* zinc-blende InP (F-43m), interstitial K: r2SCAN+rVV10 distance from the K atom to its nearest neighbour, In (charge +1) 2.82 Å
* zinc-blende InAs (F-43m), interstitial K: DD-RSH-CAM distance from the K atom to its nearest neighbour, In (charge +1) 2.91 Å